- RbLu2CuSe3S [Cmcm]: r2SCAN nearest neighbours (Cu–S) 2.32 Å, nearest neighbours (Cu–Se) 2.45 Å, nearest neighbours (Lu–S) 2.67 Å, nearest neighbours (Lu–Se) 2.76 Å, nearest neighbours (Rb–S) 3.21 Å
- BaSrHfNbO6 [F-43m]: r2SCAN nearest neighbours (Nb–O) 2.03 Å, nearest neighbours (Hf–O) 2.08 Å, nearest neighbours (Ba–O) 2.91 Å, nearest neighbours (Sr–O) 2.91 Å
- BaSm2CuO5 [Pnma]: r2SCAN nearest neighbours (Cu–O) 1.98 Å, nearest neighbours (Sm–O) 2.35 Å, nearest neighbours (Ba–O) 2.59 Å
- Ti4Co2In5 [P2/m]: r2SCAN nearest neighbours (Ti–Co) 2.47 Å, nearest neighbours (Co–In) 2.73 Å, nearest neighbours (In–In) 2.94 Å
- CaBiO2I [Cmcm]: r2SCAN nearest neighbours (Bi–O) 2.23 Å, nearest neighbours (Ca–O) 2.33 Å, nearest neighbours (Ca–I) 3.57 Å
- RbK2UBr6 [R3]: r2SCAN+U nearest neighbours (U–Br) 2.94 Å, nearest neighbours (K–Br) 3.24 Å, nearest neighbours (Rb–Br) 3.36 Å
- KNa2H3 [P-3m1]: r2SCAN nearest neighbours (Na–H) 2.47 Å, nearest neighbours (K–H) 2.70 Å
- PbCo3(P2O7)2 [P21/c]: r2SCAN+U nearest neighbours (P–O) 1.51 Å, nearest neighbours (Co–O) 2.08 Å, nearest neighbours (Pb–O) 2.60 Å